According to DFT (PBEsol), PtCo3Si4 [R3, No. 146] has a formation energy of -0.62 eV/atom.
At the DFT (PBEsol) level, CsGeI3 [R3m] shows a formation energy of -1.03 eV/atom.
At the PBE+U level, EuPtIn [Pnma, No. 62] shows a formation energy of -0.80 eV/atom.
According to DFT (PBEsol), Ni2Ga2N [P4/mmm, No. 123] has a formation energy of 0.28 eV/atom.